Simulation summary

crystal	symmetry	functional	remark	formation energy per atom [eV atom⁻¹]
Hg2Zn2STe3	Pmmm	MACE-MPA-0 (machine-learned potential)	-	-0.09
Al2PdF8	C2/m	r²SCAN+rVV10	-	-2.86
In2Sb2Al3As7	R3m	PET-OMat-S (machine-learned potential)	-	-0.11
Hg4ZnS4Se	P1	HSE06 hybrid DFT	doubtful: two programs disagree under PBEsol	-0.36
Mn2Fe3Pt2Ni	Pmm2	HSE06 hybrid DFT	not the ground state; doubtful: it relaxed to a cell whose proportions differ from the given one's by over 8%	-0.42
FeRh4	R-3m	HSE06 hybrid DFT	doubtful	-0.10
Al4FeCo3	P4/mmm	MACE-MPA-0 (machine-learned potential)	-	-0.54
Mg2CaGe2	I4/mmm	PET-OMat-S (machine-learned potential)	-	-0.41